InB2N2P (P3m1) by r2SCAN+D3(BJ) -> N(E) within ~0.4 eV of E$_F$ 0.189 states/eV per atom